Simulation summary

At the PET-OMat-S (machine-learned potential) level, MnCo in Pmma ((001) in-plane biaxial strain of +0.5%) shows an E(ε) − E(0) of 0.639 meV per atom and an average in-plane stress (σxx + σyy)/2 (tensile > 0) of 1.980 GPa.
At the GGA-PBEsol level, Sr2AuBiO6 in C2/m (remark: doubtful) shows an electron band mass of 0.69 m_e.
At the GGA-PBEsol level, CuInSb in P3m1 (remark: without LO-TO splitting) shows a highest optical phonon frequency at Γ of 179 cm^-1.
According to GGA-PBEsol, SrInGa in P3m1 has a θD from elastic constants of 192.6 K.
At the HSE06+D3(BJ) level, TiW3S5Te3 in P3m1 shows a cell volume per atom of 19.2 Å³/atom.
At the TM level, CdAlB4 in P6/mmm shows an E_form of 0.14 eV per atom.
At the GGA-PBEsol level, VW in Fd-3m shows a C44 of 59.15 GPa, a Poisson's ratio from the Hill-averaged bulk and shear moduli of 0.372, a longitudinal sound velocity vl (polycrystalline) of 5.133 km s⁻¹, a transverse acoustic velocity vT in polycrystalline form of 2.319 km s⁻¹ and a θD from elastic constants of 320.3 K.
At the GGA-PBEsol level, BSi2As in I-42d (under biaxial strain of +1.5% in the (001) plane, other dimensions fixed) shows an E(ε) − E(0) of 5.816 meV per atom and an average in-plane stress (σxx + σyy)/2 (tensile > 0) of 3.760 GPa.
According to r2SCAN meta-GGA, NbW3CN3 in P3m1 has an electron-phonon resistivity at 300 K of 49.3 micro-ohm cm.
At the LAK level, CdSnAs2 (cadmium tin arsenide) in P-4m2 shows a cell volume per atom of 30.0 Å³/atom.
At the PET-OMat-S (machine-learned potential) level, CsKCd2Cl4Br2 in I4/mmm shows a Hill shear modulus of 11.17 GPa, a Young's modulus (Voigt–Reuss–Hill average) of 29.44 GPa, a highest phonon frequency at q = 0 for the cell used in the calculation of 236.7 cm^-1, a Poisson's ratio from the Hill-averaged bulk and shear moduli of 0.318, a longitudinal sound velocity vl (polycrystalline) of 3.369 km s⁻¹ and a transverse acoustic velocity vT in polycrystalline form of 1.741 km s⁻¹.
At the HSE06 hybrid DFT level, W2NiAl3 in R-3m shows a theoretical band gap Eg of 0.00 eV.